DFT results

According to MACE-MPA-0 (machine-learned potential), Sc3BiO (Pm-3m, #221) (on the lattice of Sc3InO) has a longitudinal speed of sound in a polycrystal of 4.938 km/s, a transverse speed of sound in a polycrystal of 2.379 km/s and an elastic Debye temperature of 304.0 K.